{"formula": "Ti₂MnIr₂CoAl₂", "sg": "P4̄m2", "xc": "r2SCAN", "remark": "doubtful", "lattice constant a [Å]": 4.242, "lattice constant c [Å]": 5.976}
{"formula": "Pd₄Au₃", "sg": "Immm", "xc": "optB88-vdW", "remark": "doubtful: it includes the strain energy of another functional's geometry", "formation energy [eV per atom]": -0.07}
{"formula": "Si₆CGe₅", "sg": "Pm", "case": "V(Si)⁰ defect (site 2 of 6), 24-atom cell, from the pure elements", "xc": "rev-vdW-DF2", "formation energy [eV]": 1.95}
{"formula": "TiVC", "sg": "I4̄m2", "xc": "MACE-MPA-0 (machine-learned potential)", "elastic constant C44 [GPa]": 64.02, "Poisson's ratio (Hill average)": 0.325, "longitudinal speed of sound in a polycrystal [km/s]": 7.112, "transverse speed of sound in a polycrystal [km/s]": 3.626, "elastic Debye temperature [K]": 526.9}